According to a mean-field microkinetic model on rev-vdW-DF2 (worse than guessing on published processes), thermal atomic layer deposition of W on W(110) using WOCl4, O2 and NH3, pulsed in that order (doses: 10 Pa for 2 s then 100 Pa for 10 s then 100 Pa for 10 s, with 5 s purges) (remark: this model missed its lab check; saturation is unsure, as dense layers rebuild the surface; no growth of W, with solid W17O47 favoured; that may be false, as this functional puts deposition too far uphill) has a net areal density of W atoms added per cycle at 100 °C of 0.00 atoms/nm², a net areal density of W atoms added per cycle at 200 °C of 0.00 atoms/nm², a net areal density of W atoms added per cycle at 300 °C of 0.00 atoms/nm² and a net areal density of W atoms added per cycle at 400 °C of 0.00 atoms/nm².